Relaxed structures from a DFT study of C2H4 adsorbed on fluorinated rutile SnO2(110), with 4.7 terminal F and 4.7 bridging F per nm²

They can include metastable forms and reference structures, such as a clean host or a free molecule. Learned potentials proposed many of the starting structures, and made any amorphous part.

A slab (C2F24H4O84Sn48), relaxed in r2SCAN+rVV10 with the first 78 atoms held:
162
Lattice="11.7086 0 0 4.0184 10.9974 0 0 0 35" pbc="T T F"
F 2.622 1.834 5.001
F 5.241 3.667 5.001
F 7.865 5.499 5.001
F 10.487 7.33 5.001
F 13.108 9.16 5.001
F 4.019 10.996 5
F 7.162 0.92 5.77
F 9.783 2.751 5.77
F 12.404 4.586 5.769
F 3.317 6.419 5.77
F 5.939 8.251 5.77
F 8.559 10.085 5.769
Sn 11.705 0.003 6.897
Sn 2.618 1.837 6.897
Sn 5.239 3.67 6.898
Sn 7.86 5.502 6.898
Sn 10.481 7.336 6.897
Sn 13.102 9.168 6.897
O 9.626 0.186 7.003
O 4.697 1.655 7.011
O 12.247 2.019 7.004
O 7.318 3.487 7.01
O 3.159 3.853 7.006
O 9.939 5.321 7.011
O 5.781 5.686 7.006
O 12.559 7.154 7.012
O 8.402 7.519 7.005
O 3.473 8.987 7.01
O 11.023 9.352 7.005
O 6.094 10.82 7.011
Sn 5.851 0.004 7.1
Sn 8.472 1.837 7.101
Sn 11.093 3.67 7.098
Sn 13.714 5.503 7.1
Sn 4.627 7.336 7.1
Sn 7.248 9.169 7.099
O 7.161 0.921 8.353
O 9.782 2.755 8.352
O 12.402 4.587 8.352
O 3.316 6.42 8.352
O 5.937 8.254 8.352
O 8.558 10.087 8.352
O 11.704 0.006 8.982
O 2.617 1.838 8.983
O 5.239 3.671 8.984
O 7.86 5.503 8.984
O 10.481 7.336 8.983
O 13.102 9.17 8.983
Sn 1.308 0.92 10.277
Sn 3.929 2.753 10.277
Sn 6.55 4.586 10.278
Sn 9.171 6.419 10.278
Sn 11.792 8.252 10.277
Sn 14.413 10.085 10.277
O 9.217 0.771 10.363
Sn 7.162 0.921 10.416
O 5.106 1.071 10.364
O 11.839 2.604 10.364
Sn 9.783 2.753 10.415
O 7.727 2.903 10.363
O 2.751 4.437 10.364
Sn 12.404 4.586 10.414
O 10.348 4.736 10.364
O 5.373 6.27 10.362
Sn 3.317 6.42 10.415
O 12.969 6.569 10.362
O 7.994 8.103 10.363
Sn 5.938 8.252 10.415
O 3.882 8.402 10.363
O 10.614 9.936 10.362
Sn 8.559 10.085 10.415
O 6.503 10.235 10.362
O 11.706 0.004 11.594
O 2.618 1.837 11.595
O 5.239 3.671 11.595
O 7.86 5.504 11.595
O 10.482 7.336 11.595
O 13.102 9.169 11.594
O 7.163 0.921 12.455
O 9.783 2.753 12.454
O 12.403 4.587 12.454
O 3.317 6.421 12.454
O 5.938 8.252 12.454
O 8.559 10.084 12.454
Sn 11.704 0.003 13.626
Sn 2.622 1.84 13.638
Sn 5.236 3.668 13.638
Sn 7.862 5.504 13.627
Sn 10.482 7.336 13.632
Sn 13.102 9.169 13.632
O 9.648 0.153 13.684
O 4.676 1.685 13.677
O 12.272 1.985 13.694
O 7.294 3.522 13.694
O 3.182 3.822 13.677
O 9.918 5.354 13.684
O 5.805 5.651 13.694
O 12.537 7.187 13.687
O 8.427 7.487 13.685
O 3.449 9.018 13.684
O 11.047 9.318 13.687
O 6.071 10.854 13.694
Sn 5.851 0.004 13.77
Sn 8.471 1.838 13.772
Sn 11.095 3.67 13.771
Sn 13.715 5.503 13.769
Sn 4.627 7.335 13.772
Sn 7.249 9.17 13.772
O 7.16 0.918 15.068
O 9.783 2.754 15.064
O 12.406 4.589 15.068
O 3.313 6.419 15.068
O 5.938 8.252 15.064
O 8.562 10.086 15.068
O 2.636 1.849 15.703
O 5.222 3.658 15.703
O 7.873 5.511 15.687
O 10.484 7.337 15.699
O 13.101 9.167 15.698
O 15.712 10.993 15.686
Sn 1.301 0.916 16.913
Sn 6.556 4.591 16.914
O 11.855 2.572 17.029
Sn 3.929 2.753 17.009
O 7.711 2.935 17.029
O 5.397 6.244 17.029
Sn 9.175 6.422 16.953
Sn 11.793 8.252 16.95
Sn 14.41 10.082 16.952
O 6.479 10.261 17.03
O 9.239 0.735 17.052
O 5.082 1.104 17.069
Sn 9.783 2.754 17.149
O 2.776 4.403 17.069
O 10.328 4.771 17.053
O 12.948 6.599 17.06
O 8.02 8.07 17.052
Sn 5.938 8.252 17.149
O 3.856 8.434 17.053
O 10.637 9.905 17.06
Sn 7.162 0.924 17.153
Sn 12.404 4.583 17.152
Sn 3.32 6.418 17.153
Sn 8.556 10.085 17.153
F 11.707 0.005 18.267
F 2.564 1.797 18.273
F 5.294 3.708 18.273
F 7.859 5.502 18.268
F 10.485 7.338 18.286
F 13.1 9.166 18.285
F 9.784 2.753 19.05
F 5.938 8.252 19.05
F 7.154 0.948 19.056
F 12.412 4.56 19.055
F 3.338 6.403 19.056
F 8.538 10.1 19.056
H 3.894 1.213 20.619
C 4.31 2.214 20.612
H 5.392 2.282 20.624
H 2.451 3.235 20.618
C 3.533 3.303 20.611
H 3.95 4.304 20.622

A slab (C2F24H4O84Sn48), relaxed in r2SCAN+rVV10 with the first 78 atoms held:
162
Lattice="11.7086 0 0 4.0184 10.9974 0 0 0 35" pbc="T T F"
F 2.622 1.834 5.001
F 5.241 3.667 5.001
F 7.865 5.499 5.001
F 10.487 7.33 5.001
F 13.108 9.16 5.001
F 4.019 10.996 5
F 7.162 0.92 5.77
F 9.783 2.751 5.77
F 12.404 4.586 5.769
F 3.317 6.419 5.77
F 5.939 8.251 5.77
F 8.559 10.085 5.769
Sn 11.705 0.003 6.897
Sn 2.618 1.837 6.897
Sn 5.239 3.67 6.898
Sn 7.86 5.502 6.898
Sn 10.481 7.336 6.897
Sn 13.102 9.168 6.897
O 9.626 0.186 7.003
O 4.697 1.655 7.011
O 12.247 2.019 7.004
O 7.318 3.487 7.01
O 3.159 3.853 7.006
O 9.939 5.321 7.011
O 5.781 5.686 7.006
O 12.559 7.154 7.012
O 8.402 7.519 7.005
O 3.473 8.987 7.01
O 11.023 9.352 7.005
O 6.094 10.82 7.011
Sn 5.851 0.004 7.1
Sn 8.472 1.837 7.101
Sn 11.093 3.67 7.098
Sn 13.714 5.503 7.1
Sn 4.627 7.336 7.1
Sn 7.248 9.169 7.099
O 7.161 0.921 8.353
O 9.782 2.755 8.352
O 12.402 4.587 8.352
O 3.316 6.42 8.352
O 5.937 8.254 8.352
O 8.558 10.087 8.352
O 11.704 0.006 8.982
O 2.617 1.838 8.983
O 5.239 3.671 8.984
O 7.86 5.503 8.984
O 10.481 7.336 8.983
O 13.102 9.17 8.983
Sn 1.308 0.92 10.277
Sn 3.929 2.753 10.277
Sn 6.55 4.586 10.278
Sn 9.171 6.419 10.278
Sn 11.792 8.252 10.277
Sn 14.413 10.085 10.277
O 9.217 0.771 10.363
Sn 7.162 0.921 10.416
O 5.106 1.071 10.364
O 11.839 2.604 10.364
Sn 9.783 2.753 10.415
O 7.727 2.903 10.363
O 2.751 4.437 10.364
Sn 12.404 4.586 10.414
O 10.348 4.736 10.364
O 5.373 6.27 10.362
Sn 3.317 6.42 10.415
O 12.969 6.569 10.362
O 7.994 8.103 10.363
Sn 5.938 8.252 10.415
O 3.882 8.402 10.363
O 10.614 9.936 10.362
Sn 8.559 10.085 10.415
O 6.503 10.235 10.362
O 11.706 0.004 11.594
O 2.618 1.837 11.595
O 5.239 3.671 11.595
O 7.86 5.504 11.595
O 10.482 7.336 11.595
O 13.102 9.169 11.594
O 7.161 0.921 12.454
O 9.783 2.755 12.454
O 12.404 4.587 12.454
O 3.317 6.418 12.454
O 5.939 8.252 12.454
O 8.559 10.085 12.454
Sn 11.702 0.002 13.637
Sn 2.62 1.838 13.627
Sn 5.24 3.67 13.632
Sn 7.86 5.503 13.632
Sn 10.48 7.335 13.627
Sn 13.106 9.171 13.637
O 9.648 0.156 13.676
O 4.676 1.688 13.684
O 12.271 1.984 13.694
O 7.295 3.521 13.687
O 3.185 3.821 13.685
O 9.915 5.352 13.684
O 5.805 5.652 13.687
O 12.537 7.188 13.693
O 8.424 7.485 13.685
O 3.452 9.017 13.676
O 11.049 9.317 13.694
O 6.07 10.853 13.694
Sn 5.852 0.004 13.772
Sn 8.472 1.837 13.77
Sn 11.094 3.669 13.771
Sn 13.715 5.504 13.771
Sn 4.627 7.336 13.769
Sn 7.247 9.169 13.772
O 7.164 0.923 15.068
O 9.78 2.753 15.068
O 12.404 4.587 15.064
O 3.32 6.42 15.068
O 5.936 8.25 15.068
O 8.559 10.085 15.065
O 2.631 1.845 15.687
O 5.242 3.671 15.699
O 7.859 5.501 15.699
O 10.469 7.327 15.687
O 13.12 9.181 15.703
O 15.707 10.989 15.703
Sn 1.314 0.925 16.913
Sn 11.786 8.248 16.913
O 11.864 2.578 17.029
Sn 3.933 2.756 16.953
Sn 6.55 4.586 16.95
Sn 9.167 6.417 16.953
O 12.945 6.595 17.029
O 10.631 9.903 17.029
Sn 14.414 10.085 17.009
O 6.487 10.267 17.03
O 9.242 0.737 17.068
O 5.085 1.106 17.053
O 7.706 2.933 17.06
O 2.778 4.405 17.052
Sn 12.404 4.586 17.149
O 10.322 4.768 17.053
O 5.394 6.239 17.059
O 8.015 8.067 17.052
O 3.858 8.435 17.068
Sn 8.559 10.085 17.149
Sn 7.162 0.917 17.153
Sn 9.787 2.753 17.153
Sn 3.313 6.42 17.152
Sn 5.938 8.255 17.153
F 0.052 0.043 18.273
F 2.616 1.836 18.267
F 5.242 3.673 18.286
F 7.857 5.501 18.286
F 10.483 7.337 18.267
F 13.048 9.13 18.273
F 12.405 4.586 19.049
F 8.559 10.084 19.05
F 7.17 0.895 19.056
F 9.805 2.736 19.056
F 3.296 6.435 19.055
F 5.93 8.277 19.056
H 10.439 0.633 20.617
H 14.37 8.54 20.616
C 14.796 9.537 20.607
H 4.17 9.594 20.616
H 12.948 10.577 20.616
C 14.03 10.634 20.607

A slab (C2F24H4O84Sn48), relaxed in r2SCAN+rVV10 with the first 78 atoms held:
162
Lattice="11.7086 0 0 4.0184 10.9974 0 0 0 35" pbc="T T F"
F 2.622 1.834 5.001
F 5.241 3.667 5.001
F 7.865 5.499 5.001
F 10.487 7.33 5.001
F 13.108 9.16 5.001
F 4.019 10.996 5
F 7.162 0.92 5.77
F 9.783 2.751 5.77
F 12.404 4.586 5.769
F 3.317 6.419 5.77
F 5.939 8.251 5.77
F 8.559 10.085 5.769
Sn 11.705 0.003 6.897
Sn 2.618 1.837 6.897
Sn 5.239 3.67 6.898
Sn 7.86 5.502 6.898
Sn 10.481 7.336 6.897
Sn 13.102 9.168 6.897
O 9.626 0.186 7.003
O 4.697 1.655 7.011
O 12.247 2.019 7.004
O 7.318 3.487 7.01
O 3.159 3.853 7.006
O 9.939 5.321 7.011
O 5.781 5.686 7.006
O 12.559 7.154 7.012
O 8.402 7.519 7.005
O 3.473 8.987 7.01
O 11.023 9.352 7.005
O 6.094 10.82 7.011
Sn 5.851 0.004 7.1
Sn 8.472 1.837 7.101
Sn 11.093 3.67 7.098
Sn 13.714 5.503 7.1
Sn 4.627 7.336 7.1
Sn 7.248 9.169 7.099
O 7.161 0.921 8.353
O 9.782 2.755 8.352
O 12.402 4.587 8.352
O 3.316 6.42 8.352
O 5.937 8.254 8.352
O 8.558 10.087 8.352
O 11.704 0.006 8.982
O 2.617 1.838 8.983
O 5.239 3.671 8.984
O 7.86 5.503 8.984
O 10.481 7.336 8.983
O 13.102 9.17 8.983
Sn 1.308 0.92 10.277
Sn 3.929 2.753 10.277
Sn 6.55 4.586 10.278
Sn 9.171 6.419 10.278
Sn 11.792 8.252 10.277
Sn 14.413 10.085 10.277
O 9.217 0.771 10.363
Sn 7.162 0.921 10.416
O 5.106 1.071 10.364
O 11.839 2.604 10.364
Sn 9.783 2.753 10.415
O 7.727 2.903 10.363
O 2.751 4.437 10.364
Sn 12.404 4.586 10.414
O 10.348 4.736 10.364
O 5.373 6.27 10.362
Sn 3.317 6.42 10.415
O 12.969 6.569 10.362
O 7.994 8.103 10.363
Sn 5.938 8.252 10.415
O 3.882 8.402 10.363
O 10.614 9.936 10.362
Sn 8.559 10.085 10.415
O 6.503 10.235 10.362
O 11.706 0.004 11.594
O 2.618 1.837 11.595
O 5.239 3.671 11.595
O 7.86 5.504 11.595
O 10.482 7.336 11.595
O 13.102 9.169 11.594
O 3.299 6.407 12.445
O 5.956 8.265 12.445
O 7.162 0.921 12.475
O 9.782 2.754 12.475
O 12.386 4.575 12.468
O 8.577 10.098 12.469
Sn 11.706 0.005 13.632
Sn 2.618 1.838 13.637
Sn 5.239 3.67 13.633
Sn 7.861 5.503 13.632
Sn 10.482 7.336 13.636
Sn 13.102 9.169 13.632
O 9.653 0.15 13.745
O 4.673 1.691 13.744
O 12.271 1.984 13.744
O 7.292 3.525 13.746
O 3.18 3.822 13.724
O 9.914 5.355 13.744
O 5.801 5.658 13.706
O 12.539 7.184 13.725
Sn 4.627 7.336 13.684
O 8.424 7.489 13.725
O 3.453 9.014 13.705
O 11.049 9.318 13.744
O 6.074 10.85 13.724
Sn 5.857 0.009 13.801
Sn 8.472 1.838 13.788
Sn 11.087 3.666 13.8
Sn 13.695 5.49 13.751
Sn 7.268 9.183 13.751
O 3.335 6.432 15.037
O 5.919 8.242 15.036
O 7.163 0.923 15.115
O 9.781 2.753 15.115
O 12.418 4.597 15.122
O 8.544 10.076 15.122
O 2.618 1.838 15.741
O 5.208 3.721 15.739
O 7.824 5.547 15.739
O 10.482 7.336 15.739
O 13.14 9.126 15.739
O 4.046 10.951 15.739
Sn 1.302 0.926 16.985
Sn 3.934 2.749 16.986
Sn 6.559 4.573 16.977
Sn 3.313 6.417 17.034
Sn 9.174 6.413 16.983
Sn 5.942 8.256 17.034
Sn 11.789 8.26 16.983
Sn 14.404 10.1 16.979
O 9.238 0.742 17.109
O 5.082 1.099 17.125
O 11.862 2.576 17.125
O 7.706 2.934 17.109
O 10.328 4.769 17.124
O 10.635 9.904 17.125
Sn 7.163 0.923 17.194
Sn 9.781 2.753 17.194
O 2.801 4.44 17.192
Sn 12.398 4.584 17.206
O 12.988 6.616 17.188
O 7.976 8.057 17.187
Sn 8.565 10.089 17.206
O 6.454 10.232 17.191
O 5.381 6.264 17.265
O 3.873 8.409 17.267
F 2.618 1.838 18.341
F 10.481 7.337 18.339
F 5.245 3.683 18.352
F 7.842 5.511 18.357
F 13.119 9.165 18.357
F 15.718 10.991 18.352
F 7.158 0.918 19.107
F 9.784 2.76 19.106
F 12.459 4.635 19.124
F 8.503 10.038 19.124
F 3.408 6.391 19.377
F 5.855 8.267 19.368
H 5.849 6.377 20.13
H 3.44 8.256 20.194
C 3.902 7.286 20.378
C 5.392 7.339 20.357
H 3.554 6.86 21.318
H 5.77 7.737 21.298

A slab (C2F24H4O84Sn48), relaxed in r2SCAN+rVV10 with the first 78 atoms held:
162
Lattice="11.7086 0 0 4.0184 10.9974 0 0 0 35" pbc="T T F"
F 2.622 1.834 5.001
F 5.241 3.667 5.001
F 7.865 5.499 5.001
F 10.487 7.33 5.001
F 13.108 9.16 5.001
F 4.019 10.996 5
F 7.162 0.92 5.77
F 9.783 2.751 5.77
F 12.404 4.586 5.769
F 3.317 6.419 5.77
F 5.939 8.251 5.77
F 8.559 10.085 5.769
Sn 11.705 0.003 6.897
Sn 2.618 1.837 6.897
Sn 5.239 3.67 6.898
Sn 7.86 5.502 6.898
Sn 10.481 7.336 6.897
Sn 13.102 9.168 6.897
O 9.626 0.186 7.003
O 4.697 1.655 7.011
O 12.247 2.019 7.004
O 7.318 3.487 7.01
O 3.159 3.853 7.006
O 9.939 5.321 7.011
O 5.781 5.686 7.006
O 12.559 7.154 7.012
O 8.402 7.519 7.005
O 3.473 8.987 7.01
O 11.023 9.352 7.005
O 6.094 10.82 7.011
Sn 5.851 0.004 7.1
Sn 8.472 1.837 7.101
Sn 11.093 3.67 7.098
Sn 13.714 5.503 7.1
Sn 4.627 7.336 7.1
Sn 7.248 9.169 7.099
O 7.161 0.921 8.353
O 9.782 2.755 8.352
O 12.402 4.587 8.352
O 3.316 6.42 8.352
O 5.937 8.254 8.352
O 8.558 10.087 8.352
O 11.704 0.006 8.982
O 2.617 1.838 8.983
O 5.239 3.671 8.984
O 7.86 5.503 8.984
O 10.481 7.336 8.983
O 13.102 9.17 8.983
Sn 1.308 0.92 10.277
Sn 3.929 2.753 10.277
Sn 6.55 4.586 10.278
Sn 9.171 6.419 10.278
Sn 11.792 8.252 10.277
Sn 14.413 10.085 10.277
O 9.217 0.771 10.363
Sn 7.162 0.921 10.416
O 5.106 1.071 10.364
O 11.839 2.604 10.364
Sn 9.783 2.753 10.415
O 7.727 2.903 10.363
O 2.751 4.437 10.364
Sn 12.404 4.586 10.414
O 10.348 4.736 10.364
O 5.373 6.27 10.362
Sn 3.317 6.42 10.415
O 12.969 6.569 10.362
O 7.994 8.103 10.363
Sn 5.938 8.252 10.415
O 3.882 8.402 10.363
O 10.614 9.936 10.362
Sn 8.559 10.085 10.415
O 6.503 10.235 10.362
O 11.706 0.004 11.594
O 2.618 1.837 11.595
O 5.239 3.671 11.595
O 7.86 5.504 11.595
O 10.482 7.336 11.595
O 13.102 9.169 11.594
O 7.162 0.92 12.455
O 9.783 2.752 12.454
O 12.405 4.587 12.454
O 3.317 6.42 12.454
O 5.938 8.252 12.455
O 8.559 10.086 12.455
Sn 11.706 0.005 13.632
Sn 2.618 1.837 13.632
Sn 5.239 3.67 13.63
Sn 7.862 5.504 13.634
Sn 10.48 7.335 13.634
Sn 13.104 9.169 13.629
O 9.65 0.155 13.687
O 4.673 1.688 13.686
O 12.271 1.987 13.688
O 7.295 3.522 13.69
O 3.183 3.82 13.687
O 9.917 5.353 13.681
O 5.805 5.652 13.693
O 12.537 7.187 13.689
O 8.425 7.487 13.683
O 3.451 9.02 13.685
O 11.047 9.318 13.692
O 6.071 10.853 13.687
Sn 5.851 0.004 13.773
Sn 8.472 1.838 13.772
Sn 11.094 3.67 13.769
Sn 13.714 5.504 13.771
Sn 4.628 7.336 13.772
Sn 7.248 9.169 13.771
O 7.161 0.924 15.067
O 9.784 2.756 15.068
O 12.402 4.587 15.068
O 3.314 6.421 15.067
O 5.938 8.255 15.069
O 8.557 10.086 15.069
O 11.707 0.004 15.698
O 2.618 1.836 15.698
O 5.235 3.664 15.693
O 7.871 5.506 15.699
O 10.476 7.327 15.699
O 13.11 9.171 15.692
Sn 1.308 0.92 16.949
Sn 6.546 4.586 16.931
Sn 11.795 8.256 16.931
O 9.242 0.739 17.049
Sn 3.927 2.752 16.95
O 7.705 2.935 17.045
O 2.774 4.403 17.049
O 5.391 6.237 17.036
Sn 9.172 6.419 16.976
O 12.947 6.601 17.045
O 10.64 9.908 17.036
Sn 14.415 10.087 16.95
O 5.081 1.103 17.053
O 11.862 2.572 17.052
O 10.326 4.768 17.065
O 8.018 8.069 17.052
O 3.86 8.436 17.053
O 6.481 10.266 17.057
Sn 7.162 0.922 17.152
Sn 9.783 2.753 17.152
Sn 12.405 4.587 17.151
Sn 3.316 6.42 17.151
Sn 5.939 8.25 17.154
Sn 8.562 10.084 17.154
F 11.707 0.007 18.283
F 2.616 1.837 18.283
F 5.24 3.672 18.275
F 7.83 5.495 18.277
F 10.5 7.363 18.276
F 13.101 9.169 18.274
F 7.166 0.923 19.052
F 9.782 2.75 19.055
F 12.408 4.587 19.055
F 3.313 6.417 19.052
F 5.947 8.232 19.055
F 8.576 10.07 19.055
H 9.064 4.46 20.686
H 11.075 5.875 20.693
C 9 5.526 20.874
C 10.093 6.294 20.878
H 8.02 5.942 21.073
H 10.032 7.358 21.08
